Simulation summary

hybrid DFT (HSE06) run on AlN, Zr at the Al position (Zr_Al), charge 0, spin 1/2, about Cs symmetry, nucleus: Al with 4 N at 1.87 to 1.92 Å, 2.95 Å from the atom with the most spin, mean of 2 alike (remark: the isotropic part lacks core polarization) finished: ²⁷Al isotropic hyperfine coupling constant = 5.18 MHz, b(²⁷Al) = (A∥ − A_iso)/2 = -0.58 MHz
hybrid DFT (HSE06) run on α-Al₂O₃ (R3̄c, no. 167), Hg at the Al position (Hg_Al), charge 0, spin 1/2, about C1 symmetry, nucleus: Al with 6 O at 1.84 to 1.97 Å, 1.89 Å from the atom with the most spin (remark: the isotropic part lacks core polarization) finished: ²⁷Al isotropic hyperfine coupling constant = -7.21 MHz, b(²⁷Al) = (A∥ − A_iso)/2 = 0.36 MHz
DD-PBE0 on HSE06 geometries run on tetragonal HfSiO₄ (I4₁/amd, no. 141), Al–F defect pair (Al_Si–F_O), charge +1, spin 1/2, about C1 symmetry, nucleus: Al with 3 O at 1.68 to 1.79 Å and 1 F at 1.73 Å, part of the defect, 1.79 Å from the atom with the most spin (remark: the isotropic part lacks core polarization) finished: ²⁷Al isotropic hyperfine coupling constant = -23.3 MHz, b(²⁷Al) = (A∥ − A_iso)/2 = 1.41 MHz
r2SCAN on HSE06 geometries run on rutile GeO₂ (P4₂/mnm, no. 136), Al–Ga defect pair (Al_Ge–Ga_Ge), charge -1, spin 1/2, about Cs symmetry, nucleus: Al with 6 O at 1.84 to 1.98 Å, part of the defect, 1.98 Å from the atom with the most spin (remark: the isotropic part lacks core polarization) finished: ²⁷Al isotropic hyperfine coupling constant = -13.0 MHz, b(²⁷Al) = (A∥ − A_iso)/2 = 0.56 MHz